DFT (PBEsol) gives Nb6MoW3 in No. 38 a K0 of 229 GPa.